compound  space group  system  functional  remark  result
PdCdTeO6  P-31c  -  r²SCAN+rVV10  -  G-modulus 57 GPa; Young's modulus E 151 GPa
Cu2LiS2  P-3m1  -  r2SCAN meta-GGA  -  B_0 62 GPa
TlPd5As  P4/mmm  (001)-oriented surface  r2SCAN meta-GGA  -  r2SCAN-calculated energy of nondissociative adsorption of H2S -0.64 eV
HgAgBr3  P2_1/m  (011)-oriented surface  r²SCAN+D4  perhaps lowered by a distortion  surface formation energy 0.18 J/m2